First-principles data

When hydrogen dissolved in Al alloyed with 10000 ppm Sc at 105 °C is calculated with PBE, the binding energy at the trapping site is 0.223 eV.